DFT results

tantalum disilicide (TaSi2) (space group P6222), Cl_i defect, minimum-energy configuration, Cl uptake from Cl2 gas by RPBE on rescaled r²SCAN geometries (remark: not checked against measurements) → energy of solution ΔE_sol (ZPE not included) 6.68 eV, ZPE-corrected solution energy (ZPE from r2SCAN) 6.73 eV
amorphous HfO2 with 6.7 OH groups/nm², Ta atom (bonded to 5 F, and to 2 O of the surface) of intact adsorbed TaF5, surface concentration Γ = 0.84 nm⁻² by HSE06 ΔSCF on r²SCAN+rVV10 geometries (remark: not checked against measurements; one small patch, and a learned potential made the glass; less sure, as electrons probably drifted into a level that the hole pulls down; less sure for a transition metal in a compound) → shift in Ta 4f7/2 core ionisation energy relative to tantalum attached to 5 F in TaF5 gas -3.28 eV
Ti–N bond scission by HCl(aq) in the Ti(OH)3-NH2 cluster model of an oxidized Ti nitride surface, 1 M pre-complexed etchant, +3 explicit H2O, new metal-ligand bond forms first by LC-ωPBE-D3(BJ)/SMD//B3LYP-D4 (remark: this method missed its lab check; includes the metal's uptake of water; the metal may hold too few waters) → ΔG‡(TS1) vs. separated reactants (Ti–Cl formation, 25 °C) -26.1 kJ mol⁻¹, Gibbs energy with respect to the infinitely separated reactants of the intermediate with the bond intact and a new group other than water coordinated to the metal at 25 °C -44.3 kJ mol⁻¹, free energy of the second transition state (Ti–N bond breaking) relative to the isolated reactants at 25 °C -6.0 kJ mol⁻¹
(0001) face of bare titanium, ordered monolayer of the amine C12H27N (R-NH2 → RNH2*, R = dodecyl), grafting density 3.85 molecules/nm², 2 per simulation cell by BEEF-vdW on rev-vdW-DF2 geometries (remark: not checked against measurements; r2SCAN+rVV10's magnetism here may be an artefact; without spin, though the layer may be magnetic) → SAM formation energy per molecule vs the unfunctionalized surface and gas-phase precursor (negative if exothermic) -1.62 eV
dissociation of adsorbed CH3 into adsorbed CH2 and H on the Co/Si-terminated CoSi2(110) surface by harmonic transition-state theory on optB88-vdW//rev-vdW-DF2 (remark: the same calculation in rev-vdW-DF2 missed its lab check on barriers) → log₁₀ of the forward rate constant k_f (s⁻¹) at 200 °C 6.3, log₁₀ of the forward rate constant k_f (s⁻¹) at 300 °C 7.4, log₁₀ of the forward rate constant k_f (s⁻¹) at 400 °C 8.2, log10 of the reverse rate constant in s⁻¹ at 300 °C, per site at unit coverages 7.0
the gas-phase ligand exchange TaF5 + SiCl(CH3)3 → TaClF4 + SiF(CH3)3 by ωB97X-D3(BJ) → R_Ta–F (reacting bond in reactant 1) 1.85 angstrom, Mayer's bond order for the reacting tantalum-fluorine bond in the first-listed reactant 1.07, Hirshfeld stockholder charge of the first reactant's tantalum atom 1.04 e, r(Si-Cl) for the reacting bond of reactant 2 2.08 angstrom, Si–Cl Mayer bond order in the second reactant (reacting bond) 1.09, Hirshfeld charge at the Si center of the second reactant 0.39 e
monoclinic zirconium dioxide, Nb_Zr–Cl_O center, most stable configuration of each charge state by DD-r²SCAN (remark: not checked against measurements) → (+1/0) CTL above the VBM 4.28 eV, dε(+1/0)/dP, referenced to the VBM 17 meV/GPa, ∂(E_CBM − ε(+1/0))/∂P -15 meV/GPa
non-crystalline In–Ga–Zn oxide with [In]:[Ga]:[Zn] = 3:1:2, Ga atom (bonded to 4 O; 3.94 Å from the defect) at interstitial H (charge -1; as a hydroxyl; nearest metals Ga at 2.4 Å, Ga at 2.5 Å, In at 2.6 Å, In at 2.7 Å and Zn at 3.2 Å) by LAK on r²SCAN geometries (remark: such values missed their lab check; a learned potential made the glass; it may ionize in a larger cell; metals trap two of the electrons, and in HSE06 such forms are almost never as stable as charge +1) → ⁷¹Ga QCC (C_Q) -15.8 MHz